Calculated properties

calcite-type indium orthoborate in R-3c, No. 167, -4.5% biaxial strain in the (10-10) plane, other dimensions held
functional: r2SCAN
mean distance to the nearest neighbour: 1.504 Å
shortest distance from O to its first shell of neighbours: 1.356 Å
longest distance from O to its first shell of neighbours: 1.361 Å

ordered Mg0.5Zn0.5 in P-6m2, No. 187, +0.75% biaxial strain in the (0001) plane
functional: PBEsol
remark: without LO-TO splitting
highest zone-center phonon: 298 cm⁻¹

WNbAlN3 in P-62c, No. 190
functional: vdW-DF-cx
density of states within about 0.4 eV of the Fermi level: 0.258 states/eV per atom

In3P2As in P3m1, No. 156
functional: LDA
volume: 25.8 Å³ per atom

Cu2HgSiTe4 in Ama2, No. 40
functional: PBEsol
formation energy: -0.06 eV per atom

Ni3Sb in Pm-3m
functional: PBE
formation energy: -0.14 eV per atom
expt.: Ni3Sb (δ, Pmmn): formation enthalpy -75.3 kJ/mol, or -0.195 eV/atom

SnPbSeTe in P4/mmm, No. 123, -1.5% uniaxial strain along [001]
functional: rev-vdW-DF2
energy relative to the unstrained cell: 2.678 meV/atom
uniaxial stress, positive in tension: -1.832 GPa

Zn2HfSiO6 in R3, No. 146
functional: optB86b-vdW
hole mass (harmonic mean over directions): 3.056 m_e

VPt3 in Pm-3m, No. 221
functional: PBEsol
density of states within about 0.2 eV of the Fermi level: 1.070 states/eV per atom
mean Fermi velocity: 2.665 10⁵ m/s
spin polarisation near the Fermi level: 73.11 %
largest spin moment on one atom: 1.377 μB
Drude plasma energy (mean over directions): 4.549 eV
resistivity times mean free path, ρλ (mean over directions): 8.557 10⁻¹⁶ Ω m²
expt.: VPt3 (phase not stated): ordered moment 1 μB (for V, 1.7 K, atomically ordered)

ordered TiW0.5Mo0.5Al6 in P4/mmm, No. 123
functional: PBEsol
lattice constant a: 3.790 Å
lattice constant c: 16.82 Å
density: 4.807 g/cm³
mean distance to the nearest neighbour: 2.680 Å

MnGa in P213, No. 198
functional: PBE
density of states within about 0.2 eV of the Fermi level: 0.872 states/eV per atom
spin polarisation near the Fermi level: -27.11 %
largest spin moment on one atom: 2.789 μB

Pb2Nb2O7 in Fd-3m, No. 227
functional: HSE06@PBE
calculated smallest direct gap: 2.668 eV

In2AuSb3 in Cc, No. 9
functional: PBEsol
density: 6.734 g/cm³
mean distance to the nearest neighbour: 2.702 Å
lattice constant a: 7.982 Å
lattice constant b: 13.26 Å
lattice constant c: 7.860 Å
β of the conventional cell: 110.2 °

ordered Hf0.5Zr0.5SiSe4 in C222, No. 21
functional: PBE
remark: doubtful
hole mass (harmonic mean over directions): 0.726 m_e

ordered Sr0.5Ca1.5FeO3 in Cm, No. 8
functional: r2SCAN
magnetic moment: 0.00 μB per atom

BiFe2SbO6 in Cm, No. 8, +2% biaxial strain in the (100) plane, other dimensions held
functional: PBE
mean distance to the nearest neighbour: 1.973 Å
shortest distance from Sb to its first shell of neighbours: 2.053 Å
longest distance from Sb to its first shell of neighbours: 2.090 Å